Simulation summary

Hg₂PCl (No. 160) by GGA-PBEsol -> mean density of states in a window of roughly ±0.2 eV centred on EF 0.155 states/eV per atom, average Fermi velocity 3.845 10⁵ m/s
3C-SiC (F-43m), +2% uniaxial strain along [110] by GGA-PBEsol -> directional harmonic mean hole mass ⟨1/mh*⟩⁻¹ 0.491 mₑ, ΔE vs. the undeformed cell 5.637 meV per atom, σ_uniaxial (tensile > 0) 8.659 GPa [observed: unstrained SiC (3C, F-43m): hole mass = 0.45 m_e]
In2GaP2Bi (P3m1) by GGA-PBEsol -> computed band-gap energy 0.00 eV
HfWO5 (Pmn21) by r²SCAN -> average volume per atom 14.2 Å³/atom